An In atom (bonded to 5 O at 2.12 to 2.34 Å) in indium zinc oxide (amorphous, 1 In per 2 Zn) (non-defective cell, melt-quench realization 7) was studied in r²SCAN with semicore states (remark: such values missed their lab check, which had only other elements; a learned potential made the glass), where its quadrupole coupling C_Q of ¹¹⁵In equals 260 MHz. Within DFT-r2SCAN, N-decorated O vacancy near the interface of amorphous ZrO2 on amorphous Al2O3 (a-Al2O3 side of interface 1, d = 0.1 Å) (remark: one site in one model; the same calculation in HSE06 missed its lab check) is found to have a transition level above valence band of amorphous ZrO2 (+2/0) of 1.10 eV and a transition level above valence band of amorphous ZrO2 (0/-1) of 1.60 eV. Within ωB97M-V/C-PCM//B3LYP-D4, the aqueous cleavage of the Si-N bond of Si(NH2)2(OH)-NHSiH3 (a cluster model of silicon nitride) by water (no further explicit waters, etchant at 1 mol/L, associative path) (remark: this method missed its lab check) is found to have a Gibbs energy of the reactant complex relative to the separated reactants (25 °C) of 10.6 kJ/mol, a Gibbs energy of the first transition state relative to the separated reactants (Si-O forms and H transfer, 25 °C) of 107.3 kJ/mol, a Gibbs energy of the intermediate relative to the separated reactants (adduct, 25 °C) of -6.3 kJ/mol, a Gibbs energy of the second transition state relative to the separated reactants (Si-N breaks and H transfer, 25 °C) of 100.1 kJ/mol and a Gibbs energy of the product complex relative to the separated reactants (25 °C) of -21.1 kJ/mol. An In atom (bonded to 5 O; 3.96 Å from the defect) at an O vacancy holding one H (charge +1; as H on metal; the missing O was bonded to 3 In and 1 Ga; nearest metals Ga at 1.9 Å, In at 2.3 Å, In at 2.5 Å, In at 2.8 Å and In at 3.5 Å) in amorphous In-Ga-Zn oxide (In:Ga:Zn = 10:1:1) was studied in DFT-r2SCAN (remark: such values missed their lab check, which had only other elements; a learned potential made the glass), where its quadrupole coupling C_Q of ¹¹⁵In equals 230 MHz and its field-gradient asymmetry η equals 0.32. A Cl atom (bonded to 3 Ti of the surface; one of 2 alike) of reacted HfCl4 (split into Cl2Hf (on Ti) and 2 × Cl (on Ti)) on clean Ti(0001) (adsorbate coverage of 0.84 per nm²) was studied in r²SCAN+rVV10 (remark: other products may be lower), where its shortest bond length Cl-Ti (to the surface) equals 2.48 Å, its longest bond length Cl-Ti (to the surface) equals 2.55 Å and its height above the adsorbate-free surface's top heavy atom equals 1.8 Å. Within PBEsol ΔSCF on r²SCAN+rVV10 geometries, a surface Ir atom (bonded to 9 Ir, and to Cl of the adsorbate; 1.2 Å below the adsorbate-free surface's top heavy atom; one of 3 alike) beside reacted SnCl4 (split into ClSn (on Ir) and 3 × Cl (on Ir)) on 0.25 ML O(fcc)/Ir(111)-(2×2) (adsorbate coverage of 0.98 per nm²) (remark: its lab check passed, but had no case like this; other products may be lower) is found to have a core-level Ir 4f7/2 binding energy (from the Fermi level, calibrated to one measured line) of 60.52 eV and a core-level Ir 4f7/2 binding-energy shift (relative to the substrate's own line) of -0.28 eV. the reaction Al(CH3CH(CH2)CH3)2(MeCp)* → Al(CH3CH(CH2)CH3)2* + (MeCp)* on Al-terminated D023-ZrAl3(110) was studied in harmonic transition-state theory on r²SCAN+rVV10//rev-vdW-DF2 (remark: the same calculation in rev-vdW-DF2 missed its lab check on barriers), where its log10 of the forward rate constant in s⁻¹ (200 °C) equals 10.8, its log10 of the forward rate constant in s⁻¹ (300 °C) equals 11.3, its log10 of the forward rate constant in s⁻¹ (400 °C) equals 11.7, its log10 of the backward rate constant in s⁻¹ (300 °C, per site at unit coverages) equals 3.6 and its log10 of the reaction probability per collision from the gas (300 °C) equals 0.0. the reaction SiH3Cl* → SiH2Cl* + H* on Si-terminated PtSi(011) (axes b < a < c) precovered with 4.4 PF3 per nm² (slab area 1.58 × 10⁻¹⁴ cm² per cell) was studied in optB88-vdW//rev-vdW-DF2 (remark: the same calculation in rev-vdW-DF2 missed its lab check on clean surfaces' barriers; the layer has a lower arrangement that the search missed; counts from the reactant's rearranged layer; the search may have missed a lower arrangement of the layer; any barrier to entering the layer is left out), where its energy of the transition state relative to the gas-phase reactant equals -0.24 eV.